Task: estimate the PBEsol result for the (111) surface of Cu3Pt in Pm-3m (4.2 Å film) (remark: doubtful).
Answer: density of states within about 0.2 eV of the Fermi level 0.480 states/eV per atom

Q: What does PBEsol give for Rh₃Si₂ in P-3m1?
A: The density of states within about 0.2 eV of the Fermi level is 0.237 states/eV per atom.

Q: What does PBEsol give for the (110) surface of rock-salt YBi in Fm-3m (8.8 Å film)?
A: The density of states within about 0.2 eV of the Fermi level is 0.304 states/eV per atom.

Q: What does optB88-vdW give for a slab model of the (110) surface of Hf₂Au (about 9 Å thick, with Cd for the outermost Au)?
A: The density of states within about 0.2 eV of the Fermi level is 1.291 states/eV per atom.

Q: What does PBE give for a slab model of the (001) surface of Ru₂Al₃ (about 7 Å thick) (remark: doubtful)?
A: The density of states within about 0.2 eV of the Fermi level is 0.209 states/eV per atom.

Q: What does PBE give for the (100) Co₂HfSi₂ surface in I4/mmm (5.5 Å film)?
A: The density of states within about 0.2 eV of the Fermi level is 1.056 states/eV per atom.

Q: What does RPBE give for a sheet of FeSe in P4/nmm (3 layers) (remark: doubtful)?
A: The density of states within about 0.2 eV of the Fermi level is 0.746 states/eV per atom.

Task: estimate the PBEsol result for a slab model of the (110) surface of CoAgAl₂ (about 8 Å thick (on the ordered crystal's own axes), with In for the outermost Al) (remark: doubtful).
Answer: density of states within about 0.2 eV of the Fermi level 0.499 states/eV per atom

Q: What does PBEsol give for the (110) B2 RuSi surface (10.3 Å film)?
A: The density of states within about 0.2 eV of the Fermi level is 0.345 states/eV per atom.

Q: What does RPBE give for CoCuSn₂ in P-3m1?
A: The density of states within about 0.2 eV of the Fermi level is 0.641 states/eV per atom and the mean Fermi velocity is 5.373 10⁵ m/s.

Q: What does r2SCAN give for ScNbB₂ in Pmn2₁?
A: The density of states within about 0.2 eV of the Fermi level is 0.547 states/eV per atom.

Q: What does PBEsol give for AgAl in R-3m?
A: The density of states within about 0.2 eV of the Fermi level is 0.345 states/eV per atom.